| compound | symmetry | method | θ<sub>D</sub> from the mean sound velocity [K] |
|---|---|---|---|
| MgZn3STe3 | Pm | SOGGA | 227.3 |
| Hf3MnN | Cmcm | r²SCAN | 321.5 |